Computed values

compound; system; functional; remark; mean ICOHP before surface modification of the Ru–O and Ru–Ru backbonds that stay unbroken (surface Ru that binds 1 of the added F atoms) [eV]; modified-surface average ICOHP of uncleaved back bonds to oxygen and ruthenium, for surface ruthenium bound to 1 of the introduced fluorine atoms [eV]
(2×2) phase of oxygen on Ru(0001) (0.25 monolayer, threefold hcp sites) after fluorine adsorption to a coverage of 23.8 atoms nm⁻²; 1.01 nm² cell; r2SCAN+rVV10; "a rebuilt layer, which a real surface needn't reach; from a provisional projection"; -1.48; -1.59